In the lab, NiSi (Pnma) shows a work function of 4.84 eV. With r2SCAN, we obtain for the MnP-type nickel monosilicide (001) surface (13.8 Å thin film) a workfunction of 4.53 eV.